1. α-TeO2, Cl replacing O, dopant-favourable growth limit, (Δμ_Cl, Δμ_O) = (-1.2, -1.58) eV with respect to the elements: r²SCAN with HSE06 band edges (remark: not checked against measurements) formation energy (charge +1, Fermi level at VBM) -0.71 eV, formation energy (charge 0, Fermi level at VBM) 2.62 eV, formation energy (charge -1, Fermi level at VBM) 5.32 eV, formation energy with the Fermi level at midgap 1.37 eV
2. ligand-exchange intermediate for RhCl3(g) + Al(CH3)3(g) → Rh(CH3)Cl2(g) + Al(CH3)2Cl(g), S = 0, old bonds retained and new bonds formed, not on the reaction path: PW6B95-D3(BJ)//ωB97X-D3(BJ) (remark: not checked against measurements; a ground state's spin is unsure) relative enthalpy at 298 K (vs. separated reactants) -190.2 kJ mol⁻¹
3. Nb [Im-3m], free-standing 1.16 nm thick (100) film, 7 atomic layers: RPBE on rescaled r²SCAN geometries (remark: this method missed its lab check on elements' work functions) work function Φ 3.36 eV
4. 4H-SiC, native C interstitial adjacent to a H interstitial, 4H polytype, charge 0, spin 1/2, about Cs symmetry, nucleus: C with 1 H at 1.09 Å, 1 C at 1.40 Å and 2 Si at 1.81 Å, part of the defect, 1.4 Å from the atom with the most spin: HSE smallest-magnitude principal component of the carbon-13 HFC tensor 6.95 MHz, ¹³C hyperfine principal value A2 (intermediate in magnitude) -17.3 MHz, largest-magnitude principal component of the carbon-13 HFC tensor -21.1 MHz, core-polarization correction to the ¹³C Fermi-contact hyperfine coupling -8.20 MHz